Calculated properties

The V<sub>Al</sub><sup>0</sup> defect in In<sub>2</sub>GaAlO<sub>6</sub> (R3, #146) (calculated in a cell of 40 atoms) was studied in PBE, where its mean radial displacement of the defect's first coordination shell (positive outward) equals 0.240 Å and its largest displacement of a host atom equals 0.292 Å. Within r2SCAN+D3(BJ), CdI2-type MgBr<sub>2</sub> (P-3m1, #164) is found to have a computed E<sub>g</sub> (direct) of 5.209 eV. As measured, it has a band gap of 8.2 eV. Hf<sub>3</sub>InN<sub>4</sub> (Pm-3m, #221) was studied in WC, where its DOS near E<sub>F</sub> (about ±0.4 eV) equals 0.282 states/eV per atom. The Re<sub>i</sub><sup>0</sup> defect in hcp Re (P6<sub>3</sub>/mmc, #194) (calculated in a cell of 48 atoms) was studied in r2SCAN, where its largest displacement of a host atom equals 1.322 Å.